First-principles data

clean Ge(100)-p(2×2) with buckled dimers, O atom (bonded to C; one of 2 alike) of intact adsorbed CoCp(CO)2, adsorption density 0.78 nm⁻² | r²SCAN ΔSCF on r²SCAN+rVV10 geometries (remark: its lab check passed, but had no case like this; less sure, as electrons probably drifted into a level that the hole pulls down) | EB(O 1s) (adsorbate-free surface E_vac = 0, calibrated to one experimental line): 538.70 eV
Ti on Si's site near the interface of SiO2 on Si0.75Ge0.25(001) strained to Si, a-SiO₂ side, 1.3 Å from interface 1, site with 4 O nearest neighbors | TASK (remark: one site in one model; shallow levels aren't counted) | stable charge state for EF from EV to EC in Si₀.₇₅Ge₀.₂₅: 0.00 e
In-Ga-O in the amorphous phase (In:Ga at. ratio 1:2), O atom (bonded to 1 In and 3 Ga at 1.91 to 2.16 Å), non-defective cell, melt-quench realization 7 | r²SCAN with semicore states (remark: such values missed their lab check; a learned potential made the glass) | ¹⁷O quadrupole coupling constant (C_Q): -3.39 MHz
Zn₃MgSe₄ (P-43m, #215), I_{Se} defect, atomically ordered alloy, each species in equilibrium with its pure elemental phase | rev-vdW-DF2 with HSE06 band edges (remark: not converged with the cell's size; not checked against measurements) | formation energy with the Fermi level at midgap: 0.69 eV | lowest-formation-energy charge state at midgap: 1 e
diamond (carbon), Va_{C}-Al_{C} pair, N↑ − N↓ equivalent to 0 μB at q = +1 and 1 μB at q = 0 | r²SCAN + one-dimensional multiphonon theory with HSE06 coupling (remark: the carrier changes its orbital on the way; a real capture probably passes through an excited state; other routes probably dominate; such values missed their lab check badly, and real capture can be far faster) | direct MPE hole capture cross section at room temperature (initial charge 0): 1.2e-15 cm²
hexagonal La2O3 (P-3m1), Sb on La's site, charge +1, spin 1/2, about C3v symmetry, nucleus: La with 7 O at 2.40 to 2.75 Å, 5.65 Å from the atom with the most spin, mean of 3 alike | HSE06 hybrid DFT (remark: this charge is never the stable one; the isotropic part lacks core polarization) | smallest-magnitude principal value of the HFC tensor A(¹³⁹La): 7.98 MHz | principal ¹³⁹La hyperfine coupling of second-largest magnitude: 8.05 MHz | ¹³⁹La A-tensor principal component (largest in magnitude): 12.3 MHz
interstitial N at the coincidence interface of C54 TiSi2(001) with two sheets of graphene, one solute atom per 0.59 nm², matched at 1:4 surface cells, rotated by 0.1°, graphene strained by -2.8% and -3.4%, with a the shortest axis and c the longest | r²SCAN+rVV10 (remark: not checked against measurements; an idealized interface, with no sites tried inside the graphene; may depend strongly on the coverage; may not be fully relaxed; the fracture surfaces are metastable) | free-surface segregation energy from an interstitial site in bulk TiSi₂ (negative if bound), solute on the TiSi₂ fracture surface: -2.64 eV
gaseous MnCp(CO)2(NH3), name: amminedicarbonyl(cyclopentadienyl)manganese | B2GP-PLYP-D3(BJ)//ωB97X-D3(BJ) (remark: not checked against measurements; the double hybrid and the other functionals disagree; spin-contaminated) | adiabatic electron affinity (optimised anion fragmented but still loosely held together): -0.58 eV
a single In adatom at a close-packed step of Cu(100) | transition-state theory on r²SCAN+rVV10 (remark: this method missed its lab check on barriers) | per-path rate constant for interlayer hopping down the step at 25 °C: 92000 s⁻¹ | per-path rate constant for interlayer hopping down the step at 100 °C: 2.7e+06 s⁻¹ | per-path rate constant for interlayer hopping down the step at 250 °C: 1.3e+08 s⁻¹ | per-path rate constant for interlayer hopping down the step at 400 °C: 1.1e+09 s⁻¹
In₂O₃ in the amorphous state, O atom (neighbours In at 2.12 Å (which has 5 O), In at 2.13 Å (5 O), In at 2.16 Å (4 O); 2.64 Å from the defect) at interstitial H (charge -1; as H on metal; nearest metals In at 1.9 Å, In at 2.0 Å, In at 2.8 Å, In at 3.0 Å and In at 3.3 Å) | HSE06 ΔSCF on r²SCAN geometries (remark: not checked against measurements; a learned potential made the glass; usually not the lowest form at this charge; without the cell's charged background, about 0.2 eV higher per unit of positive charge) | O 1s chemical shift in binding energy, referenced to the average of all O sites in the defect-free film: -0.64 eV
gas-phase ligand exchange Rh(acac)(cod) + SiH3N(CH3)2 → Rh(N(CH3)2)(cod) + SiH3OC(CH3)(CHC(CH3)(O)), acac: acetylacetonate, cod: 1,5-cyclooctadiene | r²SCAN-D4//ωB97X-D3(BJ) (remark: not checked against measurements) | H(products) − H(reactants) at 298 K: 160.8 kJ mol⁻¹
bare RuAl(110), ordered monolayer of the phosphonic acid C11H25O4P (R-PO(OH)2 → RPO3H* + ½ H2, R = 11-hydroxyundecyl), 3.99 molecules per nm², 1 per cell | optB88-vdW on rev-vdW-DF2 geometries (remark: not checked against measurements; r2SCAN+rVV10's magnetism here may be an artefact) | energy change per molecule on reaction of the gas with the uncoated surface (negative if energy is released): -3.35 eV
ruthenium monosilicide (RuSi) (Pm-3m, #221), shear plane (123), shear direction [-1-11], remaining stresses zero | r2SCAN meta-GGA | minimum acoustic wave modulus ρv_min² (10.5% shear strain): 69.6 GPa | minimum acoustic wave modulus ρv_min² (14% shear strain): 49.0 GPa
H-passivated Ge(110), neutral In atom on Ge's site, cell cross-section 1.36 nm² parallel to the surface | rev-vdW-DF2//r²SCAN+rVV10 (remark: r2SCAN+rVV10 missed its lab check) | surface segregation energy referenced to layer 6, negative if favored: 0.03 eV | subsurface segregation energy from layer 6 to layer 2, negative if favored: -0.05 eV | segregation energy from the sixth atomic layer to the third atomic layer, negative if favourable: 0.01 eV | ΔE(6→4), negative when favorable: -0.01 eV | surface segregation energy, layer 6 to layer 1, with the H on the top-layer site desorbed as ½ H₂ (negative if favorable): -0.16 eV
monoclinic hafnium dioxide (P2₁/c, #14), Si_{Hf}-Nb_{Hf} pair, total magnetic moment 2 μB for q = -1 and 1 μB for q = -2, metastable configuration at q = -2 | DD-r²SCAN | (−1/−2) thermodynamic transition level above the valence band edge: 6.05 eV | (−1/−2) thermodynamic transition level below the conduction band edge: 0.53 eV
indium on the aluminum site near the interface of a-Al₂O₃ on a-InGa₃Zn₂O₈, a-Al₂O₃ side, 2.3 Å from interface 2, site with 4 O nearest neighbors | r2SCAN meta-GGA (remark: one site in one model; the glass itself may hold the carrier; involves a charge at which the stack's own anions bond to each other; the same calculation in HSE06 missed its lab check) | thermodynamic charge-state transition energy (+2/0) measured from the valence band top of amorphous InGa₃Zn₂O₈: 0.33 eV
zirconium mononitride (ZrN) (Fm-3m, #225), bismuth diffusion by exchange with a vacancy, N sublattice, paired with V_N, rich limits at the elemental references or the onset of spontaneous vacancy formation, other compounds not considered | optB86b-vdW on r²SCAN geometries (remark: the same calculation in r2SCAN missed its lab check; diffusion in real samples may be far faster) | diffusion activation energy at the equilibrium vacancy concentration under Zr-rich conditions: 2.87 eV | diffusion activation energy at the equilibrium vacancy concentration under N-rich conditions: 5.69 eV
α-Al2O3 (R-3c), interstitial Ru, charge +3, spin 1/2, about C1 symmetry, nucleus: Ru with 6 O at 1.93 to 2.07 Å and 1 Al at 2.26 Å, part of the defect and with the most spin | HSE06 hybrid DFT | atomic spin population (Voronoi partitioning): 0.809 electrons | spin-up minus spin-down s occupation in the atom's PAW sphere: 0.003 electrons | p-orbital spin population in the atom's PAW sphere: 0.003 electrons | integrated d spin density inside the atomic PAW sphere: 0.783 electrons | f-electron spin density integrated over the atomic PAW sphere: 0.001 electrons
Si_2O≡Si dangling bond near the Si(001)/HfSiO₄ interface, 0.6 Å into the Si from interface 2, the lower (001) face of Si against HfSiO4, total charge 0, reaction: Si• + H2S → Si-SH + H | HSE06 + transition-state theory with a kT/h prefactor (remark: one path at one site in one model; the bonds that change differ from those named; the released atom ends up bonded, not free; not checked against measurements) | log10(k_reverse [s⁻¹]) at 125 °C, incl. ZPE: 3.1 | log10(k_reverse [s⁻¹]) at 400 °C, incl. ZPE: 7.3
amorphous In-Zn oxide (In:Zn = 5:1), O atom (bonded to 4 In at 2.16 to 2.45 Å), defect-free, quenched sample 3 | LAK on r²SCAN geometries (remark: such values missed their lab check; a learned potential made the glass) | ¹⁷O quadrupole coupling constant (C_Q): 3.01 MHz
first transition state in the aqueous cleavage of the Si-Ge bond of SiH(OH)2-GeH3 (a cluster model of SiGe) by F⁻ with NH4⁺, 3 further explicit waters, etchant at 1 mol/L, its parts already together, associative path; at this point: Si-F forms | ωB97M-V/SMD//B3LYP-D4 | Si(central)–Ge(leaving) Wiberg index: 0.90 | partial charge on the central Si from IAO population analysis: 1.29 e | charge of the departing Ge atom in the intrinsic atomic orbital basis: 0.12 e | Si-F Wiberg bond order (forming bond): 0.19
amorphous In-Ga oxide (In:Ga = 1:1), Ga atom (bonded to 4 O; 2.47 Å from the defect) at interstitial H (charge -1; as a hydroxyl; nearest metals Ga at 2.5 Å, In at 2.5 Å, In at 2.7 Å, In at 2.7 Å and In at 2.8 Å) | HSE06 on r²SCAN geometries (remark: such values missed their lab check; a learned potential made the glass; it may ionize in a larger cell; metals trap two of the electrons, and in HSE06 such forms are almost never as stable as charge +1; includes a lasting rearrangement of the glass) | C_Q(⁷¹Ga): -15.9 MHz
aluminum arsenide (AlAs) (F-43m, #216), under uniaxial strain perpendicular to (111), in-plane lattice parameters fixed | r2SCAN meta-GGA | elastic strain energy per atom under a tensile strain of 1.2%: 1.6 meV atom⁻¹ | elastic strain energy per atom under a tensile strain of 3%: 9.6 meV atom⁻¹ | elastic strain energy per atom under a tensile strain of 6%: 36.6 meV atom⁻¹ | elastic strain energy per atom under a tensile strain of 9%: 78.3 meV atom⁻¹ | elastic strain energy per atom under a tensile strain of 12%: 131.2 meV atom⁻¹ | elastic strain energy per atom under a tensile strain of 15%: 191.3 meV atom⁻¹
P at an Ru site in a-Ru₇₂B₂₈, mean of the per-site values | RPBE on r²SCAN geometries (remark: not checked against measurements; a learned potential made the glass; some hops end in hardly any well; only 2 sites gave a value; sites were chosen for an easy hop of the host's atom) | migration energy for exchange with a neighbouring Ru vacancy: 0.88 eV